DFT results

r2SCAN+D3(BJ)-ATM run on BaSrO4 (Pmmn), 2 + 2 superlattice finished: directionally averaged hole effective mass (harmonic mean) = 1.083 m_0
MS2 run on LiTiRhPb (F-43m) (remark: doubtful) finished: directionally averaged hole effective mass (harmonic mean) = 0.917 m_0
DFT-PBEsol run on ordered Hg0.5Zn0.5S (Pmc21) finished: directionally averaged hole effective mass (harmonic mean) = 0.213 m_0, G_Hill = 23.32 GPa, Hill-averaged Young's modulus = 62.81 GPa, ν_VRH = 0.346, v_L (polycrystal) = 3.996 km/s
N12 run on MgHgS2 (R3m) finished: directionally averaged hole effective mass (harmonic mean) = 0.368 m_0, G_Hill = 18.46 GPa, Hill-averaged Young's modulus = 49.99 GPa, elastic stiffness constant C11 = 90.15 GPa, elastic stiffness constant C12 = 45.89 GPa
rev-vdW-DF2 run on ordered Cd0.8Zn0.2Te (I-4m2) finished: directionally averaged hole effective mass (harmonic mean) = 0.127 m_0
r2SCAN+D3(BJ)-ATM run on CuZn2AlS4 (I-42m) finished: directionally averaged hole effective mass (harmonic mean) = 0.767 m_0
TASK run on CdGa2SiAs4 (I-42m) finished: directionally averaged hole effective mass (harmonic mean) = 0.179 m_0
DFT-PBEsol run on Li2SiSe3 (Imm2) finished: directionally averaged hole effective mass (harmonic mean) = 0.827 m_0
r2SCAN+D3(BJ) run on Ba2MgS2Br2 (I4/mmm) finished: directionally averaged hole effective mass (harmonic mean) = 0.809 m_0
DFT-PBEsol run on K2HgSiS2Se2 (C2) finished: directionally averaged hole effective mass (harmonic mean) = 1.048 m_0, G_Hill = 14.23 GPa, Hill-averaged Young's modulus = 37.07 GPa, ν_VRH = 0.303, v_L (polycrystal) = 3.406 km/s
TASK run on CdZn3SeTe3 (Amm2) finished: directionally averaged hole effective mass (harmonic mean) = 0.293 m_0
mBJ run on BeZn3S4 (P-43m) finished: directionally averaged hole effective mass (harmonic mean) = 0.598 m_0
DFT (r2SCAN) run on Pb2Sn3HgSe6 (Cm) (remark: doubtful) finished: directionally averaged hole effective mass (harmonic mean) = 0.340 m_0
AK13 run on AlGa3GeAs2Se (Cm) finished: directionally averaged hole effective mass (harmonic mean) = 0.345 m_0
DFT (r2SCAN) run on Y3MoO6 (R-3) (remark: doubtful) finished: directionally averaged hole effective mass (harmonic mean) = 4.630 m_0
AM05 run on SrCO3 (Imm2) (remark: doubtful) finished: directionally averaged hole effective mass (harmonic mean) = 3.530 m_0
TPSS run on Pb3CdS2Se2 (R-3m) finished: directionally averaged hole effective mass (harmonic mean) = 0.369 m_0
vdW-DF-cx run on TlVBr6 (C2/m) finished: directionally averaged hole effective mass (harmonic mean) = 0.759 m_0
HSE06+D3(BJ) run on VCdI4 (C2/m) finished: directionally averaged hole effective mass (harmonic mean) = 0.759 m_0, largest on-site spin moment = 2.797 μ_B
SCAN+rVV10 run on TiSnPtSe6 (P312) finished: directionally averaged hole effective mass (harmonic mean) = 0.554 m_0
r2SCAN+rVV10 run on Al5P3AsSb (R3m) finished: directionally averaged hole effective mass (harmonic mean) = 0.292 m_0
hybrid DFT (HSE06) run on ordered PbSe0.8Te0.2 (R-3m) (remark: doubtful) finished: directionally averaged hole effective mass (harmonic mean) = 0.133 m_0
HSE06+D3(BJ) run on ZnCdN4F4 (C2/m) (remark: doubtful) finished: directionally averaged hole effective mass (harmonic mean) = 4.066 m_0
WC run on LiHfIrGe (F-43m) finished: directionally averaged hole effective mass (harmonic mean) = 0.622 m_0